Simulation summary

The etch step (*Si)2(*SiI)SiI + I(g) → (*Si)2SiI2 + *SiI• (I• breaking the Si-Si dimer bond) on Si(100)-(2×1), with one I on each dimer atom (1.18 nm² cell) was studied in r2SCAN+rVV10 (remark: includes the strain of a crowded layer; without the halogen atom's spin-orbit coupling), where its ΔZPE_ads (before reaction) equals 0.01 eV.